DFT results

Crystal  System  Functional  Remark  Mean initial-state In 1s binding-energy shift (of the 16 bonded to 5 O, relative to the mean of all) [eV]  Mean initial-state In 1s binding-energy shift (of the 34 bonded to 6 O, relative to the mean of all) [eV]  Mean initial-state In 1s binding-energy shift (of the 3 bonded to 7 O, relative to the mean of all) [eV]
amorphous In-Ga oxide (In:Ga = 3:1)  54 In atoms, defect-free, quenched sample 5  DFT (r2SCAN)  not checked against measurements; a learned potential made the glass  0.06  -0.03  -0.09